Simulation summary

| Crystal | Space group | Method | Result |
|---|---|---|---|
| MnAu2Br6 | C2/c, no. 15 | r²SCAN+U+rVV10 | saturation magnetization 0.19 T; spin polarisation at the Fermi level -12 % |
| Nd2ThS5 | Pnma | r²SCAN | V/N 24 A^3/atom |
| Sr3V2O6 | P-1 | r²SCAN+U | m_h at 9° to [001] 3.9 m0; effective mass of holes at an angle of 14° to [110] 5.3 m0 |
| ScPt6Sn | P4/mmm, no. 123 | r²SCAN | EFG V_zz (Sc) 0.06 ×10²¹ V/m²; EFG asymmetry (Sc) 0.00; abs(C_Q) for Sc 0.310 MHz; frequency of the uppermost Sc NQR line 0.066 MHz; EFG V_zz (Sn) 1.70 ×10²¹ V/m²; EFG asymmetry (Sn) 0.00 |
| HgPtAsO6 | P-31c, no. 163 | r²SCAN | Hg local moment 0.04 μ_B; Pt local moment 0.25 μ_B; O local moment 0.10 μ_B |
| La2NiIr3Ge4 | P-4m2, no. 115 | r²SCAN | total magnetic moment per atom 0.0 Bohr magnetons per atom |
| Ba2BiHfO6 | I4/m, no. 87 | r²SCAN | formation energy per atom -2.8 eV atom⁻¹ |
| VMnP | Pnma | r²SCAN | total magnetic moment per atom 0.0 Bohr magnetons per atom |
| YMg2Si2 | P4/mmm, no. 123 | r²SCAN | modulus of rigidity 47.9 GPa; modulus of elasticity 118 GPa; lateral contraction ratio ν 0.23; calculated density 3.19 g/cc; bulk modulus B 73.8 GPa; universal anisotropic index 0.43 |
| C12H17NO2S4 | P-1, no. 2 | HSE06 | computed E_g 4.5 eV |
| Cs3MgZn2F9 | P-3m1, no. 164 | r²SCAN | effective mass of electrons 0.50 m0 |
| LaZn2Ge2 | P4/nmm, no. 129 | r²SCAN | average interband dielectric loss factor ε″ over the 800–2500 nm band 32 |